formula, system, method, mean Bader charge of Al [e], mean Bader charge of Sc [e], mean Bader charge of N [e], mean Bader charge of O [e]
"wurtzite Al0.75Sc0.25N doped with O (6.25% of anion sites), charge-compensated by cation vacancies (2.08% of cation sites)", "(0001) epitaxial film, +3% biaxial strain, alloy modeled by one Al35Sc12N45O3 SQS", r2SCAN+rVV10, 2.49, 1.92, -2.34, -1.60